Computed values

Q: What does DFT-LDA give for Co2GePtSi2 (P4/mmm)?
A: The average DOS within approximately ±0.2 eV of the Fermi level is 0.667 states/eV per atom.

Task: estimate the DFT-LDA result for CoMn2Pd (P4/mmm).
Answer: average DOS within approximately ±0.2 eV of the Fermi level 0.719 states/eV per atom, spin polarisation in the vicinity of the Fermi level 49.73 % and largest single-site spin moment (m_max) 3.221 μ_B

Task: estimate the DFT (r2SCAN) result for CrFeNi6 (P4/mmm).
Answer: average DOS within approximately ±0.2 eV of the Fermi level 0.984 states/eV per atom, spin polarisation in the vicinity of the Fermi level 12.75 % and largest single-site spin moment (m_max) 3.169 μ_B

Task: estimate the vdW-DF3-opt2 result for AlCaCu2 (R-3m).
Answer: average DOS within approximately ±0.2 eV of the Fermi level 0.450 states/eV per atom and mean magnitude of the group velocity on the Fermi surface 7.289 10⁵ m/s

Q: What does DFT (PBEsol) give for ZrTi2VC4 (C2/m) (-3.6% biaxial strain in the (001) plane, other dimensions held) (remark: doubtful: the average over energy may be far from the value at the Fermi level itself, and can even change the other way)?
A: The average DOS within approximately ±0.2 eV of the Fermi level is 0.270 states/eV per atom.

Q: What does DFT (PBEsol) give for HfN4Zr3 (C2/m) (+1.5% [100] uniaxial strain)?
A: The average DOS within approximately ±0.2 eV of the Fermi level is 0.313 states/eV per atom, the strain energy is 2.732 meV atom⁻¹ and the tension-positive uniaxial stress is 5.103 GPa.

Task: estimate the r²SCAN+D3(BJ) result for 1T-niobium diselenide (-1.2% [11-20] uniaxial strain).
Answer: average DOS within approximately ±0.2 eV of the Fermi level 0.572 states/eV per atom, mean magnitude of the group velocity on the Fermi surface 4.749 10⁵ m/s, strain energy 1.146 meV atom⁻¹ and tension-positive uniaxial stress -1.487 GPa

Q: What does r²SCAN+D3(BJ) give for Nb2PdSe6 (C2/m) ((100) biaxial strain, ε = -0.75%)?
A: The average DOS within approximately ±0.2 eV of the Fermi level is 0.508 states/eV per atom, the strain energy is 0.666 meV atom⁻¹ and the mean in-plane stress (negative in compression) is -0.581 GPa.

Q: What does DFT (r2SCAN) give for Mo3Ru3Ga2 (R3m) (+2% biaxial strain in the (0001) plane)?
A: The average DOS within approximately ±0.2 eV of the Fermi level is 0.339 states/eV per atom, the strain energy is 14.67 meV atom⁻¹ and the mean in-plane stress (negative in compression) is 7.924 GPa.

Q: What does DFT-LDA give for GeS3Sr (Pm-3m)?
A: The average DOS within approximately ±0.2 eV of the Fermi level is 0.447 states/eV per atom, the polycrystalline shear modulus in the Voigt-Reuss-Hill approximation is 34.44 GPa, the Young's modulus (Voigt–Reuss–Hill average) is 89.50 GPa, the elastic tensor component C11 is 141.3 GPa, the elastic tensor component C12 is 40.84 GPa and the elastic tensor component C44 is 26.63 GPa.

Q: What does TASK give for HgMg4Te5 (R-3m) (external pressure of 4 GPa)?
A: The average DOS within approximately ±0.2 eV of the Fermi level is 0.065 states/eV per atom.

Task: estimate the rev-vdW-DF2 result for SnV2S5Te (P3m1).
Answer: average DOS within approximately ±0.2 eV of the Fermi level 0.488 states/eV per atom, spin polarisation in the vicinity of the Fermi level -53.42 % and largest single-site spin moment (m_max) 0.704 μ_B